Computed values

We ran DFT (r2SCAN) on NaLiTaNbO$_6$ [R3] (remark: doubtful: it includes the strain energy of another functional's geometry) and found that its energy relative to the composition-weighted average of NaLiNb$_2$O$_6$ and NaLiTa$_2$O$_6$ in their R3 forms is 1.302 meV atom⁻¹.
When Na$_2$Li$_2$Ta$_3$NbO$_{12}$ [R3] is calculated with r²SCAN+D3(BJ) (remark: doubtful: the cell and its end members may not have kept one structure), the energy relative to the composition-weighted average of NaLiNb$_2$O$_6$ and NaLiTa$_2$O$_6$ in their R3 forms is 1.436 meV atom⁻¹.